Calculated properties

HSE run on rhombohedral LaCrO₃ (remark: not the ground state) finished: magnetic moment per atom = 0.60 Bohr magnetons per atom
vdW-DF-cx run on CoCu₂ (P-62m, hexagonal) finished: magnetic moment per atom = 0.52 Bohr magnetons per atom